| compound | symmetry | case | functional | result | experimental value |
|---|---|---|---|---|---|
| CaZnNI | Cmcm | - | r2SCAN | ρ$_{calc}$ 4.25 g/cc; formation energy ΔE$_{cp}$ relative to the most competing phases 19 meV/atom; cohesive energy per atom 3.42 eV per atom | - |
| Pb$_{2}$P$_{2}$Se$_{6}$ | R-3 | - | r²SCAN+rVV10 | calculated energy band gap 1.59 eV | Pb2P2Se6 (monoclinic, P21/c): band gap 1.88 eV (indirect) |
| LiTiRuSn | F-43m | - | a learned potential, which relaxed it where DFT didn't | volume after relaxation with a machine-learning potential only 15.30 Å³/atom; formation energy from geometry optimization with a machine learning interatomic potential alone -0.452 eV per atom; energy relative to competing phases after MLIP-only relaxation 120 meV/atom | - |
| CaMnZnP$_{2}$ | P2/m | - | r2SCAN | atomic volume 19.2 Å³/atom | - |
| HfTiCl$_{4}$ | Pmmn | temperature: 300 | r²SCAN+D4 | maximum over directions of the lattice thermal conductivity (LTC) at 300 K using r²SCAN with a dispersion correction 29.5 W/(m K); maximum-to-minimum directional phonon thermal conductivity ratio at 300 K from vdW-corrected r²SCAN 27.4; average lattice thermal conductivity κ$_{L}$ at 300 K without isotope scattering (Boltzmann transport equation, r2SCAN) 17.53 W/(m K); average frequency-normalised phonon broadening at 300 K from r2SCAN including dispersion interactions 0.5 %; relative weight of four-phonon processes in the scattering of heat-conducting phonons at 300 K (r2SCAN Boltzmann transport) 3 %; phonon mean free path at 50% cumulative lattice thermal conductivity at 300 K (BTE, r2SCAN) 81.9 nm | - |
| CsI$_{3}$Cl$_{2}$ | Amm2 | - | r2SCAN | high-frequency dielectric constant ε$_{∞}$ 3.99 | - |
| ScBC | P-6m2 | - | PBEsol | ρ$_{calc}$ 4.29 g/cc; density of states at the Fermi level 0.10 per eV per atom | - |
| CuTiTe$_{2}$ | P3m1 | - | r2SCAN | spin polarization P of the electric current (P < 0 for minority spin) 87 %; minimum plasma frequency over all directions 0.25 eV; maximum directional plasma frequency ω$_{p}$,max 0.51 eV; ρλ 483.3 10⁻¹⁶ Ω m²; resistivity × electron MFP, best axis 392.7 10⁻¹⁶ Ω m²; resistivity–mean free path product along the least favorable axis 897.1 10⁻¹⁶ Ω m² | - |
| Mg3ZnO4 | Pmn21 | - | r2SCAN | conduction-band density of states effective mass 0.35 m_e; lightest principal electron mass 0.35 m_e; largest principal value of the conduction-band effective mass tensor 0.36 m_e; energy separation to the next conduction band at the CBM 3.91 eV; hole density-of-states effective mass 3.65 m_e; smallest principal effective mass of holes 1.62 m_e | - |
| Ti$_{4}$Mo$_{2}$HgIn | Pmmm | - | r2SCAN | net spin moment 0.00 Bohr magnetons per atom | - |
| Y2CoRuI | P63mc | - | r²SCAN+rVV10 | atomic volume 24.1 Å³/atom | - |
| GeH | P6$_{3}$/mmc | - | HSE06 with spin-orbit coupling | calculated energy band gap 1.66 eV | - |
| Ag$_{2}$BrCl | P4/mmm | - | HSE06 | calculated energy band gap 1.95 eV | - |
| CaY5As4 | R-3m | - | r2SCAN | ΔH$_{f}$ -1.40 eV per atom | - |
| TaHgPbBi | P4/nmm | - | PBEsol | logarithmically averaged phonon energy ħω_log 5.4 meV; defect-free London length λ$_{L}$ 77 nm; clean-limit coherence length 90 nm; relative spread of the superconducting gap Δ$_{k}$ across the Fermi surface 31 %; λ⟨ω²⟩ 74 meV² | - |
| Zn$_{2}$(NH$_{2}$)F$_{3}$ | Pnma | - | r²SCAN+rVV10 | atomic volume 11.4 Å³/atom | - |
| NaCa4B3O9 | Pm | - | a learned potential, harmonic, on a structure that the potential relaxed and DFT didn't | minimum optical mode frequency at Γ from a machine-learning force field (MLFF, imaginary modes negative) 60 cm⁻¹; maximum phonon frequency at Γ from a machine-learned interatomic potential (no NAC) 1380 cm⁻¹; lowest vibrational wavenumber among modes that double the unit cell (machine-learned force field, negative when imaginary) 46 cm⁻¹; frequency of the most unstable phonon mode with a machine-learned interatomic potential (negative, or 0 if all modes are stable) 0 cm⁻¹; maximum phonon frequency (machine-learning potential) 1404 cm⁻¹; MLIP-predicted mean phonon wavenumber 473 cm⁻¹ | - |
| AcRhF$_{6}$ | R-3 | - | r2SCAN | atomic volume 12.8 Å³/atom | - |
| Cs$_{2}$ZnF$_{4}$ | I4/mmm | - | r²SCAN+rVV10 | net spin moment 0.00 Bohr magnetons per atom | - |
| KBa$_{2}$In$_{3}$Br$_{8}$ | P1 | - | G0W0 with spin-orbit coupling | calculated energy band gap 4.59 eV | - |
| KP$_{2}$ | Cmcm | - | r²SCAN+rVV10 | spin polarization P of the electric current (P < 0 for minority spin) 0.0 %; root-mean-square band velocity at E$_{F}$ 6.27 10⁵ m/s; minimum plasma frequency over all directions 0.48 eV; ρλ 55.7 10⁻¹⁶ Ω m²; resistivity × electron MFP, best axis 20.6 10⁻¹⁶ Ω m²; ħω_p (max) 3.95 eV | - |
| AlVO$_{4}$ | Pc | - | r²SCAN+rVV10 | ρ$_{calc}$ 4.12 g/cc; formation energy ΔE$_{cp}$ relative to the most competing phases 65 meV/atom; cohesive energy per atom 6.17 eV per atom | - |
| SmOs3B2 | P6/mmm | - | r2SCAN | atomic volume 13.5 Å³/atom | - |
| Li3Sn | Fm-3m | - | linear response in r²SCAN | EPC constant λ 0.45 | - |
| CsInC2O6 | R-3 | temperature: 300 | Boltzmann equation in PET-MAD, on a structure that the potential relaxed and DFT didn't | mean lattice thermal conductivity κ$_{L}$ at 300 K (BTE, machine learning potential) 1.57 W/(m K); phonon thermal conductivity in the direction of highest conductivity at 300 K from Boltzmann transport calculations with an ML potential 1.84 W/(m K); LTC in the most thermally resistive direction at 300 K from the phonon Boltzmann equation with MLIP force constants 1.01 W/(m K); ratio of maximum to minimum directional lattice thermal conductivity at 300 K from the Boltzmann transport equation with a machine learning interatomic potential 1.82; mean phonon thermal conductivity κ$_{ph}$ at 300 K for isotopically pure material (Boltzmann transport, machine-learned force field) 1.58 W/(m K); average phonon broadening relative to mode frequency at 300 K from the BTE with a machine-learning force field 3.9 % | - |
| Na$_{2}$PdCl$_{6}$ | R-3 | - | r²SCAN+rVV10 | ΔH$_{f}$ -1.30 eV per atom | - |
| NaBrF$_{4}$ | I4/mcm | - | r2SCAN | atomic volume 14.2 Å³/atom | - |
| YOI | P4/nmm | - | r²SCAN+rVV10 | largest principal effective mass of holes 2.90 m_e; energy separation between the highest and second-highest valence bands at the VBM k-point 0.31 eV; minimum interband spacing to the next-higher band over near-edge electron states 0.00 eV; minimum VB1–VB2 splitting over states near the VBM 0.00 eV; splitting between the spin-up and spin-down conduction band minima 0.00 eV; depth of the highest opposite-spin valence state below the valence band maximum 0.00 eV | - |
| BaTa$_{2}$S$_{4}$ | Pmc2$_{1}$ | - | r2SCAN | atomic volume 22.1 Å³/atom | - |
| TiP$_{2}$S$_{6}$ | Fdd2 | - | PBEsol, Reuss's bound at 300 K | Reuss lower bound on the bulk modulus at T = 300 K from GGA-PBEsol 8.2 GPa | - |
| Pb$_{3}$Ti$_{2}$O$_{7}$ | Imm2 | face: (0 1 0) | a search for surface states (r²SCAN+rVV10) | calculated E$_{g}$(surface) 1.87 eV | - |
| RaSrSi | Pnma | - | LAK | atomic volume 38.5 Å³/atom | - |